Ti2CN (I41/amd), B_i, most stable interstitial position, B neighbours: 1 N, 2 C, 1 Ti / DFT (r2SCAN) / minimum B-N distance 1.53 Å / minimum B-C distance 1.61 Å / minimum B-Ti distance 1.96 Å / shortest distance from B to any Ti site of the undistorted host lattice 1.45 Å